Calculated properties

When the band of the O-H stretch of weakly hydrogen-bonded OH bonded to Si (the lower in wavenumber of 2 such; one mode per cell) at the reacting site before the step Mg-O-H* + Hf(NMe2)4 → Mg-O-Hf(NMe2)3* + HNMe2 (earlier: MgCp2 binds at O-H and loses Cp as CpH, then H2O replaces the grafted group's Cp with OH, releasing CpH) on α-cristobalite SiO2(101) with a single-silanol density of 4.9 nm⁻² (1.6 nm² cell) is calculated with DFT (PBEsol) (remark: such values missed their lab check in r2SCAN+rVV10; other bonds also changed, which the equation doesn't show), the harmonic wavenumber is 3427 cm⁻¹.
When the band of the rock of CH3 bonded to In and Mo (the higher in wavenumber of 2 such; one mode per cell) at the reacting site after the step InMe3 → InMe2* + Me* on bare molybdenum (110) substrate (1.1 nm² cell) is calculated with r2SCAN+rVV10 (remark: such values missed their lab check in r2SCAN+rVV10; the product may have lower forms), the harmonic wavenumber is 608 cm⁻¹ and the harmonic wavenumber after deuteration (H → D) is 456 cm⁻¹.
When the band of the scissor of SiH2 bonded to two O (one mode per cell) at the reacting site after the step O-H* + O-SiH3* → (O)2SiH2* + H2 (earlier: SiH3(NiPr2) binds at O-H and loses NiPr2 as HNiPr2) on amorphous InGaZnO4 with 6.9 OH/nm² (1.2 nm² cell) is calculated with r2SCAN+rVV10 (remark: such values missed their lab check in r2SCAN+rVV10; one small patch, and a learned potential made the glass; the product may have lower forms), the harmonic wavenumber is 997 cm⁻¹ and the harmonic wavenumber after deuteration (H → D) is 723 cm⁻¹.
When the band of the bend of OH bonded to two Hf (the 5th highest in wavenumber of 7 such; 2 modes per cell) at the reacting site after the step O-HfCl3* + H2O → O-HfCl2(OH)* + HCl (earlier: HfCl4 binds at O-H and loses Cl as HCl) on amorphous HfO2 with 6.7 OH/nm² (1.2 nm² cell) is calculated with rev-vdW-DF2 (remark: such values missed their lab check in r2SCAN+rVV10; one small patch, and a learned potential made the glass; the product may have lower forms), the harmonic freq. (intensity-weighted avg.) is 739 cm⁻¹.
We ran DFT (r2SCAN) on the Si_C–Sc_Si center in 4H-carborundum (4H polytype, charge +3, Cs symmetry, local vibrational mode: the highest of 3, mostly of atoms other than the defect's Si, in a phonon gap) (remark: its lab check passed, but had no case like this) and found that its harmonic wavenumber is 699 cm⁻¹ and its harmonic vibrational frequency with silicon-30 substituted for the defect's silicon-28 atom is 699 cm⁻¹.
When C on Ge's site next to In on Ge's site in diamond-cubic Ge (Fd-3m) (at the measured lattice, charge -1, C3v symmetry, local vibrational mode: the highest of 2, 2-fold degenerate) is calculated with DFT (PBEsol), the harmonic vibrational frequency (64-site supercell, single k-point) is 527 cm⁻¹.
We ran DFT (r2SCAN) on Al on La's site next to Ge on La's site in hexagonal La2O3 (P-3m1) (charge -1, C1 but nearly Cs symmetry, local vibrational mode: the 2nd highest of 4, mainly a stretch of O-Al) (remark: its lab check passed, but had no case like this) and found that its harmonic wavenumber is 665 cm⁻¹ and its ω_harm (¹⁶O→¹⁸O, one O at 1.79 Å from defect Al) is 647 cm⁻¹.
When Si on Ga's site in CuAu-I ordered InGaAs2 (P-4m2) (In and Ga in alternate (001) planes (the real alloy is mostly random), charge +1, D2d symmetry, local vibrational mode: the 2nd highest of 2) is calculated with DFT (r2SCAN), the harmonic wavenumber is 348 cm⁻¹, the harmonic vibrational frequency (64-site supercell, single k-point) is 351 cm⁻¹ and the harmonic vibrational frequency with silicon-30 substituted for the defect's silicon-28 atom is 339 cm⁻¹.
We ran DFT (r2SCAN) on the H_i–Li_Ga center in monoclinic gallium sesquioxide (charge 0, at a 4-fold site of Ga, C1 symmetry, local vibrational mode: the 2nd highest of 2, a bend or wag of H across its bond to O) (remark: a nearby empty level may soften the modes too much; may lie within the host's longitudinal optical band) and found that its harmonic wavenumber is 849 cm⁻¹ and its harmonic wavenumber ν̃ of the ⁶Li-labeled defect (⁶Li replacing ⁷Li) is 854 cm⁻¹.
When C on As's site next to Te on As's site in zinc-blende AlAs (F-43m) (charge 0, Cs symmetry, local vibrational mode: the highest of 13 found about its light atoms, mainly a stretch of Al-C) is calculated with PBEsol at r2SCAN's lattice (remark: further local modes may be missing), the harmonic vibrational frequency (64-site supercell, single k-point) is 634 cm⁻¹.
We ran r2SCAN+rVV10 on the band of the O-C stretch of CH3 bonded to O (one mode per cell) at the reacting site before the step OMe* + H* → MeOH (earlier: MeOH dissociates at a bond to H) on bare Rh(111) (1.0 nm² cell) (remark: such values missed their lab check in r2SCAN+rVV10) and found that its harmonic wavenumber is 1014 cm⁻¹ and its harmonic wavenumber after deuteration (H → D) is 998 cm⁻¹.
When the H_i–Zr_Al center in AlN (aluminium nitride) (charge 0, Cs symmetry, local vibrational mode: the 3rd highest of 3) is calculated with DFT (r2SCAN), the harmonic wavenumber is 1282 cm⁻¹ and the wavenumber ν̃ in the harmonic approximation for ²H on the defect's H site is 944 cm⁻¹.
We ran r2SCAN+rVV10 on the band of the wag of BH2 bonded to Si (one mode per cell) at the reacting site after the step BH3(g) → BH2* + H* (at the two atoms of one dimer (bare Si and bare Si)) on clean Si0.25Ge0.75(001)-2×1 (2.5 nm² cell) (remark: the product may have lower forms) and found that its harmonic wavenumber is 856 cm⁻¹ and its harmonic wavenumber after deuteration (H → D) is 662 cm⁻¹.
When the band of the bend of SiH bonded to two Ge and Si (mixed with the twist of SiH2 bonded to C and Si; 3 modes per cell) at the reacting site after the step SiH3CH3(g) → SiH2CH3* + H* (at the two atoms of one dimer (bare Si and bare Si)) on clean Si0.5Ge0.5(001)-2×1 (2.5 nm² cell) is calculated with DFT (PBEsol) (remark: the product may have lower forms), the harmonic freq. (intensity-weighted avg.) is 576 cm⁻¹.
We ran DFT (r2SCAN) on the v_N–B_Ga center in GaN (gallium mononitride) (charge +1, C3v symmetry, local vibrational mode: the 4th highest of 5, in a phonon gap) (remark: its lab check passed, but had no case like this) and found that its harmonic wavenumber is 425 cm⁻¹ and its harmonic local-mode frequency with boron-10 substituted for the defect's boron-11 atom is 430 cm⁻¹.
We ran DFT (PBEsol) on the band of the Mo-N stretch of N bonded to two C and Mo (mixed with the skeletal bend at C bonded to three C and N; the lower in wavenumber of 2 such; one mode per cell) at the reacting site after the step N-H* + Mo(NtBu)2(NMe2)2 → N-Mo(NtBu)2(NMe2)* + HNMe2 on β-Si3N4(0001) with NH2 and NH coverages of 6.0 and 6.0 nm⁻² (1.5 nm² cell) (remark: such values missed their lab check in r2SCAN+rVV10; the product may have lower forms; less sure, as it couples to atoms that were held) and found that its harmonic wavenumber is 526 cm⁻¹.